DFT results

Q: What does SevenNet-0 (machine-learned potential) give for SrPdCd4 (F-43m)?
A: The E_f is -0.22 eV per atom.

Q: What does r2SCAN+SOC give for NbPt (Pmma)?
A: The E_f is -0.68 eV per atom.

Task: estimate the DFT-PBEsol result for Pt2Au (I4/mmm).
Answer: calculated E_g 0.00 eV

Task: estimate the DFT-PBEsol result for CoPtNi (Imm2).
Answer: E_f -0.07 eV per atom

Q: What does DFT-PBEsol give for Si2SeO3 (C2) (remark: doubtful: two programs disagree under PBEsol)?
A: The direction-averaged lattice contribution to the thermal conductivity at room temperature is 6.841 W m-1 K-1 and the directionally averaged lattice thermal conductivity at room temperature without isotope scattering is 6.908 W m-1 K-1.

Task: estimate the DFT-PBEsol result for Mn2RuSi (Pmmm) (remark: doubtful).
Answer: net magnetic moment μ 0.50 Bohr magnetons per atom

Task: estimate the DFT-r2SCAN result for Li4CaSb2 (R-3m).
Answer: atomic volume 21.9 A^3/atom

Task: estimate the DFT-PBEsol result for SrZrSeO6 (P312).
Answer: atomic volume 13.9 A^3/atom